Computed values

DFT-r2SCAN predicts that gamma′-Pt3Al (311) (3.5 Å film) (remark: doubtful: the cells may differ in a second way, such as a distortion that only some of them made, so their differences needn't come from the stated change) has a surface formation energy of 2.09 J/m^2.
r²SCAN+D4 predicts that tetragonal CsAgCl2 (100) (12.4 Å film) (remark: doubtful: it includes the strain energy of another functional's geometry) has a surface formation energy of 0.26 J/m^2.
HSE03 gives MnCo3B2 (110) [Fmm2] (7.2 Å film) (remark: doubtful: it includes the strain energy of another functional's geometry) a surface formation energy of 2.01 J/m^2.
DFT-HSE06 predicts that MoCo5 (10-10) [P-62m] (3.8 Å film) (remark: doubtful: it includes the strain energy of another functional's geometry) has a surface formation energy of 1.63 J/m^2.
MEAM (force field) gives the (110) surface of Pd4Cu5 [I4/mmm] (11.3 Å film) a surface formation energy of 1.40 J/m^2.
DFT-PBEsol gives CsAcTe2 (11-20) [R-3m] (4.8 Å film) a surface formation energy of 0.38 J/m^2.
When TiO2 (rutile, P42/mnm) is measured, the mean surface energy is 2.2 J/m² (surface enthalpy). WC predicts that ramsdellite TiO2 (100) [Pnma] (18.8 Å film) (remark: doubtful: it includes the strain energy of another functional's geometry) has a surface formation energy of 0.57 J/m^2.
PET-OMat-S (machine-learned potential) predicts that TaW3Mo4 (010) [Immm] (11.2 Å film) has a surface formation energy of 2.96 J/m^2.
DFT-PBEsol predicts that LiMgCl2Br (010) [P21/m] (5.6 Å film) has a surface formation energy of 0.30 J/m^2.
DFT-r2SCAN predicts that ScPtCu (100) [I4mm] (6.7 Å film) has a surface formation energy of 1.77 J/m^2.
MACE-MPA-0 (machine-learned potential) gives BaPt3As (100) [Cmcm] (12.7 Å film) a surface formation energy of 0.82 J/m^2.
rev-vdW-DF2 predicts that ordered Cd0.5Zn0.5Se (100) [Pmn21] (6.2 Å film) (remark: doubtful: it includes the strain energy of another functional's geometry) has a surface formation energy of 0.40 J/m^2.
DFT-PBEsol gives ordered GaAs0.5Sb0.5 (100) [Pmn21] (6.2 Å film) a surface formation energy of 0.62 J/m^2.
DFT-HSE06 gives La6Co2N (010) [C2/m] (7.7 Å film) (remark: doubtful: it includes the strain energy of another functional's geometry) a surface formation energy of 0.54 J/m^2.
PET-MAD-S 1.6 (machine-learned potential) predicts that MgCd4Se2Te3 (11-20) [R3m] (8.9 Å film) has a surface formation energy of 0.30 J/m^2.
DFT-HSE06 gives BaRuIrAs2 (100) [I-4m2] (4.1 Å film) (remark: doubtful: it includes the strain energy of another functional's geometry) a surface formation energy of 1.20 J/m^2.
r²SCAN+SOC predicts that the (0001) surface of Ag3Te [P63/mmc] (9.5 Å film) (remark: doubtful: it includes the strain energy of another functional's geometry) has a surface formation energy of 0.62 J/m^2.
r²SCAN+D3(BJ)-ATM predicts that SrAl2Ge2O8 (11-20) [P-3] (8.0 Å film) has a surface formation energy of 1.52 J/m^2.
DFT-r2SCAN predicts that Ti2VO6 (010) [Pnnm] (9.9 Å film) has a surface formation energy of 0.98 J/m^2.
EAM (force field) predicts that Ta5Pt (110) [C2/m] (9.5 Å film) has a surface formation energy of 2.33 J/m^2.
DFT-PBEsol gives the (001) surface of Sc2N [I41/amd] (11.8 Å film) a surface formation energy of 1.35 J/m^2.
DFT-r2SCAN gives the (11-20) surface of LiSbO3 [R-3c] (5.2 Å film) a surface formation energy of 1.47 J/m^2.
DFT-PBEsol predicts that YNbN2 (010) [Pnma] (6.5 Å film) has a surface formation energy of 2.25 J/m^2.
DFT (LDA) predicts that the (110) surface of Mg3Zn2Sn [P4/mmm] (7.0 Å film) (remark: doubtful: it includes the strain energy of another functional's geometry) has a surface formation energy of 0.72 J/m^2.